Simulation summary

Compound & Space group & Case & Theory & Remark & Result \\
\hline
amorphous In-Ga mixed oxide with a molar In-to-Ga ratio of 2:1 & - & O atom (bonded to 2 In and 1 Ga; to 2 In and 2 Ga without the defect; 3.07 Å from the defect) at interstitial H (charge -1; as a hydroxyl; nearest metals Ga at 2.4 Å, In at 2.5 Å, In at 2.7 Å, In at 2.7 Å and In at 2.8 Å) & r²SCAN & such values missed their lab check; a learned potential made the glass; metals trap two of the electrons, and in HSE06 such forms are almost never as stable as charge +1 & electric quadrupole coupling constant C_Q of the O-17 nucleus 4.05 MHz; electric field gradient asymmetry parameter 0.33 \\
zinc-blende GaP & - & O–Si complex (OP–SiGa), charge +1, spin 1/2, about Cs symmetry, nucleus: Ga with 4 P at 2.36 to 2.39 Å, 3.82 Å from the atom with the most spin, mean of 2 alike & HSE & this charge is never the stable one; the isotropic part lacks core polarization & isotropic hyperfine parameter a(⁶⁹Ga) 53.5 MHz; b(⁶⁹Ga) (axial hf term, A∥ = a + 2b) 2.06 MHz \\
α-cristobalite SiO$_2$(101) surface with 4.9 single silanol groups per nm² & - & C atom (bonded to 3 H and C; one of 4 alike) of intact adsorbed Zr(OEt)4, adsorbed at an areal density of 0.61/nm² & HSE06 ΔSCF on r²SCAN+rVV10 geometries & its lab check passed, but had no case like this & C 1s binding energy (referenced to the vacuum level of the adsorbate-free surface, calibrated to one measured line) 290.17 eV \\
amorphous phase of In-Ga-Zn-O with 3:2:1 cation stoichiometry & - & O atom (bonded to 3 In at 2.08 to 2.26 Å), quenched, defect-free, sample ID 7 & LAK on r²SCAN geometries & such values missed their lab check; a learned potential made the glass & electric quadrupole coupling constant C_Q of the O-17 nucleus 5.22 MHz \\
Si(100)(2×1) with two Cl atoms per dimer (one on each Si) & - & etch step (*Si)2(*SiCl)SiCl + H2O(g) → (*Si)2SiCl(OH) + *SiHCl (H2O breaking the Si-Si dimer bond), simulation cell of 1.18 nm² & rev-vdW-DF2//r²SCAN+rVV10 & not checked against measurements & reactant adsorption energy (negative if bound) -0.34 eV \\
polar orthorhombic (Pca21) Hf0.5Zr0.5O2 with S on 6.25% of the anion sites & - & stress-free, one quasi-random Hf16Zr16O60S4 cell, uniform polarization reversal with oxygen crossing the cation planes, through Pbcm & GGA-PBEsol & the same calculation in r2SCAN+rVV10 missed its lab check; real films switch at far lower fields & intrinsic coercive field from max. dE/dP along the path, forward switching 9.1 MV/cm; intrinsic coercive field from the maximum slope of the switching path, backward 9.2 MV/cm \\
6-atom cobalt nucleus on the surface of monolayer MoTe$_2$ & - & most favorable adsorption geometry found, cluster unreacted with the surface & GGA-PBEsol & the same calculation in r2SCAN+rVV10 missed its lab check; an atom lies within the surface; includes the cost of raising sunken adatoms to the surface; a larger cell may hold a lower, longer shape; rests on an intact structure that is metastable against reacting with the surface & energy gain per atom on clustering of isolated adatoms (positive if clustering is favourable) -0.63 eV; adatom detachment energy (one atom, final state an isolated adatom) -0.47 eV \\
cubic Sc$_2$O$_3$ & Ia-3 & Zr–H complex (Zr$_{\mathrm{Sc}}$–H$_{\mathrm{i}}$), charge 0, on the Sc site with 6 O at 2.08 to 2.16 Å, atom: O with 1 Zr at 2.07 Å and 3 Sc at 2.10 to 2.17 Å, 2.1 Å from the defect & r²SCAN ΔSCF & such values missed their lab check & E$_B$(O 1s) − E$_B$(O 1s, perfect crystal) 0.32 eV; O 1s BE shift due to initial-state effects, relative to the perfect lattice 0.32 eV; final-state contribution to the O 1s core-level shift relative to the perfect crystal 0.00 eV \\
surface reaction CH$_3$OH(ads) → CH$_3$(ads) + OH(ads) on CO-covered Ir(211) (9.1 CO per nm²) & - & in-plane cell area 1.09 nm² & harmonic transition-state theory on rev-vdW-DF2 & this method missed its lab check on clean surfaces' barriers; only an estimate, as no saddle converged & log10 k$_{fwd}$ (s⁻¹) at 200 °C -5.5; log10 k$_{fwd}$ (s⁻¹) at 300 °C -2.5; log10 k$_{fwd}$ (s⁻¹) at 400 °C -0.3; base-10 logarithm of the per-site reverse rate constant in s⁻¹ at 300 °C and unit coverages 1.5; log10 of the unblocked reaction probability per gas-surface encounter at 300 °C (no blocking by the layer) -14.0 \\
clean Ni(111) & - & ordered monolayer of the phosphonic acid C12H27O3P (R-PO(OH)2 → RPO3H* + ½ H2, R = dodecyl), grafting density 4.81 molecules/nm², 1 per simulation cell & BEEF-vdW on rev-vdW-DF2 geometries & not checked against measurements & reaction energy per molecule relative to the uncoated surface and gas-phase molecules (negative = favorable) -1.88 eV; φ (uncoated substrate) 5.28 eV \\
near-interface oxygen interstitial in SiO$_2$/4H-SiC(11-20) & - & 7.4 Å from interface 2 inside 4H-SiC, 1 C + 2 Si bonds in charge state +2, 4 Si bonds in charge state -2 & HSE & one site in one model; this method missed its lab check & (+1/0) charge transition level above the VBM of 4H-SiC 0.25 eV; +1/0 charge-transition level with respect to the 4H-SiC CBM, positive below it 2.88 eV; E(+1/0) − E$_V$, with E$_V$ of amorphous SiO$_2$ 2.39 eV; E$_{CBM}$(a-SiO$_2$) − ε(+1/0) 5.08 eV \\
hydroxyl-covered hexagonal La$_2$O$_3$(0001) bearing 10.0 OH groups per square nanometer & - & C atom (in C12H29N3Ta; bonded to 3 H and C; one of 7 alike) of the adsorbed product of the step O-H* + Ta(NtBu)(NEt2)3 → O-Ta(NtBu)(NEt2)2* + HNEt2, adsorbed at an areal density of 0.83/nm² & r²SCAN on r²SCAN+rVV10 geometries & one of several forms of this termination; the surface is metastable, as it has a lower form; the product may have lower forms & ground-state partial charge on C from Bader analysis -0.03 e; max–min spread in initial-state C 1s chemical shifts among like atoms 0.61 eV \\
cobalt on Ru sites in the RuAl(110) / Si-terminated 3C-SiC(111) coincidence interface & - & substituting on the most compressed Ru site, one solute atom per 1.64 nm², matched at 13:20 surface cells, rotated by 16.1°, SiC strained by 0.8% and -1.3% & r²SCAN & not checked against measurements; an idealized interface, with no sites tried inside the SiC & bulk-to-segregation-site energy difference for the solute, substitutional in bulk RuAl as reference (negative = exothermic segregation) -0.07 eV \\
amorphous SiO2 with one OH group to six Si (modelled as Si36O75H6) & - & reaction Si-O + H2S → Si-SH + H-O of one molecule with one Si-O bond, at one 1.61 Å bond picked for a low transition state, with the attacked Si bonded to 4 O, and the leaving O to 2 Si at an angle of 140° to the bond & PBE0-D3(BJ) on r²SCAN+rVV10 geometries & the glass is a bond-switching model & computed band gap at Γ of the host cell before the molecule is added 8.32 eV; computed HOMO–LUMO gap of the reactant-complex cell at Γ 6.43 eV; computed Γ-point band gap of the product supercell 6.94 eV \\
hydroxylated alpha-phase Al$_2$O$_3$ (0001) with 15.3 × 10¹⁴ bridging OH groups per cm² & - & C atom (in C9H24HfN3; bonded to 3 H and N; one of 3 alike) of the adsorbed product of the step O-H* + Hf(NEtMe)4 → O-Hf(NEtMe)3* + HNEtMe, adsorbed at an areal density of 0.73/nm² & r²SCAN ΔSCF on r²SCAN+rVV10 geometries & not checked against measurements; the product may have lower forms & core-level shift of C 1s, referenced to C bonded to 3 H and N in isolated Hf(NEtMe)4, mean of 4 such atoms -1.49 eV; initial-state part of the C 1s shift relative to C bonded to 3 H and N in gaseous Hf(NEtMe)4, a mean over 4 such atoms -0.70 eV; C 1s CLS final-state contribution (ref. C bonded to 3 H and N, gaseous Hf(NEtMe)4, mean over 4 such atoms) -0.79 eV \\
the reactant complex of the gas-phase protolysis SiH(N(CH3)2)3 + HCl → SiHCl(N(CH3)2)2 + HN(CH3)2 & - & singlet & PBE0-D3(BJ)//ωB97X-D3(BJ) & not checked against measurements & H(298 K) − ΣH(free reactants, 298 K) -46.6 kJ/mol \\
Ni(acac)2 + SiH$_2$Cl$_2$ → Ni(SiHCl$_2$)(acac) + Hacac (gas-phase silylation) & - & Hacac: acetylacetone (enol), acac: acetylacetonate & ωB97M-V//ωB97X-D3(BJ) & - & Eckart-barrier tunnelling transmission coefficient at 100 °C for the highest saddle point along the triplet reaction path 1; Eckart-barrier tunnelling transmission coefficient at 200 °C for the highest saddle point along the triplet reaction path 1; Eckart-barrier tunnelling transmission coefficient at 300 °C for the highest saddle point along the triplet reaction path 1; Eckart-barrier tunnelling transmission coefficient at 400 °C for the highest saddle point along the triplet reaction path 1 \\
excess Ir atom in non-crystalline HfAl$_2$O$_5$ & - & net charge +2, mean of per-cell minimum-energy sites & r²SCAN & a learned potential made the glass & Ir Bader charge 0.88 e; total spin moment of the cell 1 μ_B \\
TiTaN$_2$ & I4$_1$/amd & Nb in an interstitial position (Nb$_{\mathrm{i}}$), atomically ordered alloy & RPBE on r²SCAN geometries & not checked against measurements; it pushes an atom of Ti off its site & heat of solution of Nb from bulk niobium 7.92 eV \\
amorphous InGaZnO4 & - & reaction Zn-O + H2S → Zn-SH + H-O of one molecule with one Zn-O bond, at one 1.97 Å bond picked for a low transition state and for a low product, with the attacked Zn bonded to 4 O, and the leaving O to 2 Zn and 2 In at angles of 84°, 113° and 166° to the bond & r²SCAN+rVV10 & this method missed its lab check on reaction energies; a learned potential made the glass; other bonds change too; the search is unsure in glasses with a metal; the attacked bond doesn't fully break & E(product) − E(empty glass) − E(free molecule) -0.32 eV \\
Si2N2O & Cmc21 & Al on Si's site next to O on N's site, charge +1, spin 1/2, about C1 symmetry, nucleus: N with 2 Si at 1.70 to 1.71 Å and 1 Al at 1.78 Å, 2.87 Å from the atom with the most spin & r²SCAN on HSE06 geometries & - & quadrupolar coupling constant C$_Q$ for nitrogen-14 -1.14 MHz; atomic spin population (Voronoi partitioning) 0.076 electrons \\
the reaction MoOCl4* → MoOCl3* + Cl* on Mo(321) precovered with 7.2 Cl per nm² & - & 1.11 nm² cell & optB88-vdW//rev-vdW-DF2 & the same calculation in rev-vdW-DF2 missed its lab check on clean surfaces' barriers; an adsorbed state may be short-lived; it may split as it lands; the saddle has no imaginary mode on a rigid slab; the layer rearranges into a higher form than its reference, and a lower one may exist & energy barrier for the surface reaction from the adsorbed initial state 0.14 eV \\
Ru & P6$_3$/mmc & free-standing (0001) slab, 2.99 nm thick,, 14 atomic layers thick, top surface covered by an ordered fluorine overlayer at 7.9 atoms nm⁻², T = 300 K, current ∥ [11-20] & r²SCAN & not checked against measurements & ballistic conductance per unit width G/W 52.3 G₀/nm; Sharvin conductance per unit area 1.36 ×10¹⁵ S/m²; ballistic conductance per unit area relative to bulk 0.931; fraction of bulk conductivity at the same constant scattering time 0.749; ballistic conductance relative to the clean film along the same crystal direction 0.903 \\
tetragonal SrTiO3 & I4/mcm & Hg on Ti's site, charge -1, spin 1/2, about C1 symmetry, nucleus: O with 1 Ti at 1.91 Å, 1 Hg at 2.09 Å and 4 Sr at 2.56 to 3.04 Å, 2.09 Å from the atom with the most spin, mean of 2 alike & HSE & this charge is never the stable one; some of the distortion may be the host's own & Fermi contact hyperfine coupling a$_{iso}$ of ¹⁷O -54.4 MHz; uniaxial hyperfine constant b of the oxygen-17 nucleus (A∥ = a + 2b) -28.7 MHz; ¹⁷O C$_Q$ -6.40 MHz; asymmetry parameter η 0.03; atomic spin population (Voronoi partitioning) 0.170 electrons; net s-electron spin within the atom's projector augmented-wave sphere 0.008 electrons \\